Calculations on an F atom (bonded to Ti; one of 2 alike) of intact adsorbed TiF4 on hydroxylated α-Al2O3(0001) (15.3 bridging OH/nm²) (adsorbed at an areal density of 0.73/nm²) with HSE06 ΔSCF on r²SCAN+rVV10 geometries (remark: not checked against measurements) yield a F 1s core-level shift (CLS) from the line of F bound to Ti in gas-phase TiF4 of -3.35 eV.